Simulation summary

HgGa4As4Se (R3m) was studied in HSE06+D3, where its calculated band gap equals 1.14 eV.